{"formula": "AlLaP2O6", "sg": "#166", "xc": "RPA@r2SCAN", "remark": "doubtful: it includes the strain energy of another functional's geometry", "energy of formation [eV/atom]": -2.76}
{"formula": "intermetallic CsKInBi", "sg": "#160", "xc": "DFT (PBEsol)", "remark": "without LO-TO splitting", "top optical phonon [cm-1]": 145}
{"formula": "intermetallic VCrIr6", "sg": "#123", "xc": "DFT (PBEsol)", "reflectance at 589 nm [%]": 67.25, "refractive index at 589 nm": 4.496, "extinction coefficient at 589 nm": 4.970, "refractive index at 193 nm": 1.002, "extinction coefficient at 193 nm": 2.214}
{"formula": "cobalt nickel silicide (CoNiSi2)", "sg": "#26", "case": "ε_biax = -0.5% in the (001) plane", "xc": "r2SCAN meta-GGA", "lattice constant a [Å]": 3.102, "lattice constant b [Å]": 5.746, "lattice constant c [Å]": 5.202, "density [g/cm³]": 6.226, "mean distance to the nearest neighbour [Å]": 2.256, "shortest distance from Si to its first shell of neighbours [Å]": 2.242}
{"formula": "terbium platinum carbide (TbPtC2)", "sg": "#38", "xc": "PBEsol+U", "computed band gap [eV]": 0.00}
{"formula": "cobalt germanide (CoGe2)", "sg": "#64", "case": "ε_biax = +1.5% in the (100) plane", "xc": "DFT (PBEsol)", "density of states within about 0.4 eV of the Fermi level [states/eV per atom]": 0.471, "energy relative to the unstrained cell [meV/atom]": 4.933, "mean in-plane stress, positive in tension [GPa]": 3.793}
{"formula": "intermetallic Ti2FeCo9", "sg": "#123", "xc": "PBEsol+SOC", "net moment [μB/atom]": 0.95}
{"formula": "Cu3BiSe4", "sg": "P-43m", "case": "on the lattice of Cu3BiS4", "xc": "r2SCAN-L", "density of states within about 0.2 eV of the Fermi level [states/eV per atom]": 0.436}
{"formula": "intermetallic TiV4Mo", "sg": "#216", "xc": "AM05", "computed band gap [eV]": 0.00}
{"formula": "Au3InSb2", "sg": "Cmcm", "xc": "BLYP", "density of states within about 0.4 eV of the Fermi level [states/eV per atom]": 0.378}
{"formula": "iridium platinum nickel silicide (IrPtNi4Si6)", "sg": "#25", "xc": "DFT (PBEsol)", "density [g/cm³]": 8.890, "mean distance to the nearest neighbour [Å]": 2.330, "lattice constant a [Å]": 3.151, "lattice constant b [Å]": 3.276, "lattice constant c [Å]": 14.30, "mean distance from the Ir site to its 6 nearest neighbours [Å]": 2.426}
{"formula": "Ni2Ti2SiGe", "sg": "#11", "case": "under an applied pressure of 4 GPa", "xc": "r2SCAN meta-GGA", "volume [Å³/atom]": 13.0}
{"formula": "CuSrBaAsO", "sg": "#2", "xc": "DFT (PBEsol)", "energy of formation [eV/atom]": -1.45}
{"formula": "europium bromide (EuBr3)", "sg": "#63", "xc": "rev-vdW-DF2", "volume [Å³/atom]": 29.2}
{"formula": "TaZrSTe3", "sg": "#156", "xc": "HSE06+D3(BJ)", "remark": "without LO-TO splitting", "top optical phonon [cm-1]": 320}
{"formula": "CoRu2Sb", "sg": "Fm-3m", "case": "+2% biaxial strain in the (111) plane", "xc": "v2-sregTM", "density of states within about 0.2 eV of the Fermi level [states/eV per atom]": 0.675, "mean Fermi velocity [10⁵ m/s]": 2.970, "spin polarisation near the Fermi level [%]": 62.30, "largest spin moment on one atom [μB]": 1.748}